Within r2SCAN meta-GGA, monoclinic NbTiCN in #10 (in the VTiCN lattice) is found to have a calculated band gap of 0.00 eV.
Within HISS, cubic ZrTiMoPd in #216 is found to have a calculated band gap of 0.00 eV.
Within r2SCANh, KLiZnTe2 in I-4m2 is found to have a calculated band gap of 2.54 eV.
Within HSE06 hybrid DFT, tetragonal Al₂Se₂Te in #109 ([100] axis strained uniaxially by -4.5%) is found to have a calculated band gap of 3.13 eV.
Within HSE06 hybrid DFT, tetragonal AgAlSe₂ in #115 is found to have a calculated band gap of 1.83 eV. In the lab, AgAlSe2 (chalcopyrite, I-42d) shows a band gap of 2.55 eV.
Within r2SCAN meta-GGA, TiCuAl3 in P3m1 is found to have a calculated band gap of 0.00 eV.
GeTiN2O in I4mm was studied in TASK, where its calculated band gap equals 1.62 eV.
Within DFT-LDA, Li2TlGaS4 in I-4 (on the lattice of Li2TlGaSe4) is found to have a calculated band gap of 1.43 eV.
InNbO3 in R3m was studied in HSE12, where its calculated band gap equals 1.77 eV.
Within HSE06+D3(BJ), rhombohedral CO₂ in #167 (under 2 GPa) is found to have a calculated band gap of 8.63 eV.
LaRuP in P4/nmm was studied in HISS, where its calculated band gap equals 0.00 eV.
tetragonal SiC in #136 was studied in DD-r2SCANH, where its calculated band gap equals 3.34 eV. Experimentally, SiC (6H) has a band gap of 3.0 eV (indirect, approximate).
Within HSE06 hybrid DFT, Sc2InGaN4 in R3m is found to have a calculated band gap of 2.12 eV.
monoclinic AuPt₂ in #12 (in the AuCu₂ lattice) was studied in HSE12s, where its calculated band gap equals 0.00 eV.
Within WC, TlInBi2S4 in R-3m (2 + 2 superlattice) (remark: doubtful: the gap is so narrow that the bands may be crossed or inverted) is found to have a calculated band gap of 0.03 eV.
Within r2SCAN+D4, orthorhombic Mg₂PAs₃ in #36 is found to have a calculated band gap of 0.91 eV.
orthorhombic Nb₃CO₂ in #38 was studied in HSE06 hybrid DFT, where its calculated band gap equals 0.00 eV.
Within DFT (PBEsol), Na3ClBr2 in P-3m1 is found to have a calculated band gap of 4.12 eV.
La2ScAlO6 in P-6m2 was studied in revPBE0+SOC, where its calculated band gap equals 3.71 eV.
tetragonal Sr₂NbO₄ in #139 (under 10 GPa) was studied in HISS, where its calculated band gap equals 0.00 eV.
Within DD-RSH-CAM, Al3As3Si3Se2S in P31m is found to have a calculated band gap of 1.98 eV.
Within N12-SX, rhombohedral CdMn₂SnO₆ in #146 is found to have a calculated band gap of 1.94 eV.
tetragonal InGa₃P₂Sb₂ in #115 (in the InGa₃P₂As₂ lattice) was studied in mTASK, where its calculated band gap equals 0.57 eV.
Within HSE06 hybrid DFT, Sc2ZnAl3 in R-3m is found to have a calculated band gap of 0.00 eV.